Crystal  Symmetry  lab value  Functional  Result
hexagonal ZnWN₂  P6₃mc  -  HSE06  computed direct gap E_g^dir 1.92 eV; computed E_g^SOC 0.35 eV
monoclinic Cd₂In₂Se₅  P2₁  -  HSE06  computed direct gap E_g^dir 1.74 eV
monoclinic InNbO₄  P2/c  -  HSE06  computed direct gap E_g^dir 4.96 eV; computed E_g^SOC 4.84 eV
orthorhombic CsBa₂La₄Al₃Ti₂Ta₂O₂₂  Cmcm  -  HSE06  computed direct gap E_g^dir 3.45 eV
Mn2ScTaO6  R3  -  r2SCAN+U  computed direct gap E_g^dir 3.28 eV
monoclinic Na₂Sr₄(O₂)₅  C2/c  -  HSE06  computed direct gap E_g^dir 4.70 eV; computed E_g^SOC 4.69 eV
cubic Lu₂Co₂O₇  Fd-3m  -  HSE06  computed direct gap E_g^dir 2.22 eV
monoclinic NaTh₂(AsO₄)₃  Cc  -  HSE06  computed direct gap E_g^dir 6.05 eV
orthorhombic RbCu₂TaTe₂Se₂  Ama2  -  HSE06  computed direct gap E_g^dir 2.07 eV; computed E_g^SOC 1.96 eV
omeiite (OsAs₂)  -  band gap = 0.9 eV (C18), density = 11.191 g/cm³ (loellingite)  r2SCANh  computed direct gap E_g^dir 1.59 eV; computed E_g^SOC 1.24 eV; density 11.16 g/cm³; energy relative to the most stable decomposition products -212 meV per atom
Ba2HfSnO6  P4/mmm  -  HSE06  computed direct gap E_g^dir 3.57 eV; computed E_g^SOC 3.35 eV
Cu3Ga3Te4Se2  C2  -  HSE06  computed direct gap E_g^dir 1.31 eV; computed E_g^SOC 1.11 eV